Computed values

According to r2SCAN+rVV10, AuSb₃Se₃ (P2₁/m) has an Au 5d partial density of states at the Fermi level per eV per Au atom of 0.10, a Sb 5s partial density of states at the Fermi level per eV per Sb atom of 0.061, a Sb 5p partial density of states at the Fermi level per eV per Sb atom of 0.36 and a Se 4p partial density of states at the Fermi level per eV per Se atom of 0.21.
According to r2SCAN meta-GGA, PtRhMg₄Si₂ (P6̄m2) has a mean Bader charge on magnesium atoms of 1.56 e, a mean Bader charge on rhodium atoms of -2.84 e, a mean Bader charge on platinum atoms of -3.08 e and a mean Bader charge on silicon atoms of -0.15 e.
At the r2SCAN meta-GGA level, Ti₃Zn₂O₈ (P6₃mc) shows a formation energy of -2.78 eV/atom.
According to r2SCAN+rVV10, C10H8N6O4Tl2 (P21/c) has an O 2p electron count per atom (filled states) of 4.5, a centre of gravity of the occupied O 2p states with respect to the top of the valence band of -3.72 eV, a N 2p electron count per atom (filled states) of 3.1, a centre of gravity of the occupied N 2p states with respect to the top of the valence band of -4.53 eV, a H 1s electron count per atom (filled states) of 0.7 and a centre of gravity of the occupied H 1s states with respect to the top of the valence band of -5.63 eV.
According to r2SCAN+rVV10, CaTe (Pm-3m) has a formation energy of -1.58 eV/atom. Measurements on CaTe (B1, Fm-3m) find a formation enthalpy of -263.6 kJ/mol (298.15 K).
At the r2SCAN meta-GGA level, Al₃Cu₃Ti₂ (Pmmm) shows a formation energy of -0.27 eV/atom.
At the r2SCAN meta-GGA level, HfAuN (Pmmn) shows a ħω_p of 4.12 eV, an RMS Fermi velocity of 8.46 ×10⁵ m/s, a product of electrical resistivity ρ and carrier mean free path λ of 27.2 ×10⁻¹⁶ Ω m², a smallest intraband plasma frequency of 2.14 eV, a maximum plasma frequency of 4.91 eV and a ρ × λ (best axis) of 19.1 ×10⁻¹⁶ Ω m².
According to r2SCAN+rVV10, monoclinic GeP has a NN Ge–P separation of 2.34 angstrom.
According to r2SCAN meta-GGA, RhFe₃ (Immm) has a real relative permittivity (n² − k²) at 633 nm of -1.3 and an ε″(633 nm) of 22.
At the r2SCAN meta-GGA level, GaIn₂Ba₈ (C2/m) shows a mean Bader charge on barium atoms of 0.85 e, a mean Bader charge on indium atoms of -2.26 e and a mean Bader charge on gallium atoms of -2.31 e.
At the r2SCAN shifted to the HSE06 gap level, Ca5Al2P6 (Pbam) shows a refractive index n along [100] at λ = 589 nm of 3.17, a refractive index nb at 589 nm of 3.61 and a nc(589 nm) of 3.11.
According to r2SCAN meta-GGA, ordered Cd₀.₂₅Zn₀.₇₅O (P3m1) has a mean Bader charge on cadmium atoms of 1.18 e, a mean Bader charge on zinc atoms of 1.28 e and a mean Bader charge on oxygen atoms of -1.26 e.